First-principles data

| formula | space group | case | theory | remark | result |
|---|---|---|---|---|---|
| titanium sulfide (TiS2) | P-3m1, No. 164 | magnesium-for-titanium substitution, 1 in 9 | GFN1-xTB (tight binding) | doubtful: it relaxed to a cell whose proportions differ from the given one's by over 8% | mean density of states in a window of roughly ±0.4 eV centred on E_F 0.533 states/eV per atom |
| 1T-NbS2 | - | vanadium-for-niobium substitution, 1 in 9 | HSE06+D3(BJ) | - | mean density of states in a window of roughly ±0.4 eV centred on E_F 0.342 states/eV per atom; DOS spin polarization near E_F -1.26 %; max. atomic spin moment m_s 2.015 μ_B |
| tin germanide (Sn2Ge5) | P-1, No. 2 | neutral tin vacancy (next to 3 Ge and 1 Sn), 28-atom cell | DFT-r2SCAN | - | mean density of states in a window of roughly ±0.4 eV centred on E_F 0.212 states/eV per atom |
| hafnium tantalum tungsten carbide (HfTa2WC4) | R3m, No. 160 | - | MS0 | - | mean density of states in a window of roughly ±0.4 eV centred on E_F 0.292 states/eV per atom |
| Ca-Zn-Al compound CaZn2Al2 | Cmme, No. 67 | silicon-for-aluminum substitution (5-fold site), 1 in 12 | DFT-r2SCAN | - | mean density of states in a window of roughly ±0.4 eV centred on E_F 0.300 states/eV per atom |
| Mg-Pd-Ag compound Mg4PdAg2 | R-3m, No. 166 | - | optB88-vdW | - | mean density of states in a window of roughly ±0.4 eV centred on E_F 0.315 states/eV per atom |
| Hf-Ir compound Hf5Ir3 | P63/mcm, No. 193 | - | DFT-HSE06 | - | mean density of states in a window of roughly ±0.4 eV centred on E_F 0.696 states/eV per atom |
| Ta-Pt compound Ta4Pt5 | I4/mmm, No. 139 | - | DFT (LDA) | - | mean density of states in a window of roughly ±0.4 eV centred on E_F 0.888 states/eV per atom |
| Ca-Nb-Sn compound CaNb6Sn6 | P6/mmm, No. 191 | gallium-for-tin substitution (site 1 of 3), 1 in 12 | DFT-PBEsol | - | mean density of states in a window of roughly ±0.4 eV centred on E_F 0.610 states/eV per atom |
| Zr-Ti-Ni compound ZrTi2Ni9 | C2/m, No. 12 | molybdenum-for-titanium substitution, 1 in 6 | DFT-HSE06 | - | mean density of states in a window of roughly ±0.4 eV centred on E_F 0.231 states/eV per atom |
| Ti-Ta-W compound TiTaW4 | Cmmm, No. 65 | vanadium-for-titanium substitution, 1 in 6 | DFT-r2SCAN | - | mean density of states in a window of roughly ±0.4 eV centred on E_F 0.672 states/eV per atom |
| barium indium oxide (Ba4In2O) | P21/m, No. 11 | sulfur-for-oxygen substitution, 1 in 4 | vdW-DF2 | - | mean density of states in a window of roughly ±0.4 eV centred on E_F 0.765 states/eV per atom |
| Hf-Cu-Al compound HfCuAl2 | P4/mmm, No. 123 | titanium-for-hafnium substitution, 1 in 8 | DFT-r2SCAN | - | mean density of states in a window of roughly ±0.4 eV centred on E_F 0.361 states/eV per atom |
| nickel copper sulfide (Ni3Cu3S8) | R-3m, No. 166 | gold-for-copper substitution (6-fold site), 1 in 6 | DFT-PBEsol | - | mean density of states in a window of roughly ±0.4 eV centred on E_F 0.626 states/eV per atom |
| Mg-Cu-Zn compound MgCu4Zn3 | P4/mmm, No. 123 | gallium-for-zinc substitution (site 3 of 3), 1 in 12 | DFT-r2SCAN | - | mean density of states in a window of roughly ±0.4 eV centred on E_F 0.245 states/eV per atom |
| zirconium tantalum silicide (ZrTa2Si2) | P4/mbm, No. 127 | - | HISS | - | mean density of states in a window of roughly ±0.4 eV centred on E_F 0.203 states/eV per atom |